Computed values

compound & space group & case & theory & remark & result \\
\hline
monoclinic SnSeS₄ & P2/m & - & r²SCAN+rVV10+SOC & doubtful & average electron effective mass 0.39 mₑ \\
cubic Ag₇Sn & Fm3̄m & +0.5% biaxial strain in the (111) plane & SevenNet-0 (machine-learned potential) & without LO-TO splitting & maximum zone-center phonon frequency (no LO-TO splitting) 148 cm-1 \\